Ag2F5In (Cmcm, #63), (010)-plane biaxial strain: -1%
functional: HSE06
computed band gap: 2.9 eV

NbRu3Si2V (R3m, #160), (0001)-plane biaxial strain: +1%
functional: r2SCAN
remark: doubtful: the gap is so narrow that the bands may be crossed or inverted
computed band gap: 0.1 eV

F3PtTl (Pm-3m, #221)
functional: PBEsol
computed band gap: 0.0 eV

MgZn3S2Se2 (Pmm2), on the lattice of CdZn3S2Se2
functional: PBEsol
computed band gap: 1.6 eV

O4TiV (Pmn21, #31)
functional: TM
computed band gap: 0.0 eV

Br2O2Se (P4/mmm, #123)
functional: HSE06
computed band gap: 0.0 eV

Mo2NbO6 (P42/mnm, #136)
functional: PBEsol+DMFT
computed band gap: 0.0 eV

C4Cl4S3 (P-1, #2), at a pressure of 1.5 GPa
functional: GLLB-SC
computed band gap: 3.0 eV

cubic O3SrV (Pm-3m, #221), +6.75% shear deformation between [110] and [001]
functional: PBEsol+DMFT
computed band gap: 0.0 eV

Ge2SeTe (Pmn21, #31), (010)-plane biaxial strain: -1.2%
functional: vdW-DF3-opt1
computed band gap: 0.2 eV

CsRhS2 (R3m)
functional: PBEsol+DMFT
computed band gap: 1.5 eV

As4Fe2MoV (Pm, #6)
functional: PBEsol
computed band gap: 0.0 eV